DFT results

Within GGA-PBEsol, tetragonal Rb2TeBr5Cl (space group I4) is found to have a volume of 33.7 Å³/atom.
Within r2SCAN+SOC, tetragonal KMnSe2 (space group I-4m2) is found to have a net moment of 1.00 μB/atom.
cubic antiperovskite Ca3GeO (space group Pm-3m) (+0.75% uniaxial strain along [001]) was studied in GGA-PBEsol (remark: without LO-TO splitting), where its top optical phonon equals 347 cm-1.
Within r²SCAN, orthorhombic Ga4PNSb2 (space group Amm2) (remark: without LO-TO splitting) is found to have a top optical phonon of 470 cm-1.